manganese interstitial in amorphous Al2O3, in the 0 charge state, mean over the most stable site of each cell by r2SCAN+rVV10 on r2SCAN geometries (remark: not checked against measurements; a learned potential made the glass; an electronic state is unsure) -> insertion energy relative to bulk Mn 2.32 eV, solution energy relative to an isolated Mn atom -1.13 eV
gaseous BMe2(OPh), name: dimethyl(phenoxy)borane by G0W0@ωB97X-D3(BJ)//ωB97X-D3(BJ) -> binding energy of occupied level 7, counted from the highest, with levels of like energy grouped 13.2 eV, binding energy of occupied level 8, counted from the highest, with levels of like energy grouped 13.6 eV, binding energy of occupied level 9, counted from the highest, with levels of like energy grouped 14.3 eV, binding energy of occupied level 10, counted from the highest, with levels of like energy grouped 14.7 eV, binding energy of occupied level 11, counted from the highest, with levels of like energy grouped 14.8 eV, binding energy of occupied level 12, counted from the highest, with levels of like energy grouped 15.0 eV
adsorbed Ni(PF3)3 on Al-terminated Ni2Al3(10-11) by rev-vdW-DF2 (remark: this method missed its lab check; some starts fell apart, so it may be short-lived) -> E_form using solid Ni and HF, PH3 and H2 gases as references -7.16 eV
β-Ga2O3 (space group C2/m, #12), (Be_Ga–v_O) defect complex, mean bond lengths 2.00 Å to the 6 O neighbours of the Ga site and 1.87 Å to the 3 Ga neighbours of the O site, net magnetization 1 μB at charge 0 and 0 μB at charge -1, metastable configuration of charge 0 by HSE06 hybrid DFT (remark: one charge is never the lowest (negative U); such barriers missed their lab check, and real ones can be far lower) -> classical electron-capture energy barrier from the crossing of the configuration-coordinate curves, initial charge 0 0.04 eV, Marcus barrier for electron capture in charge state 0 0.05 eV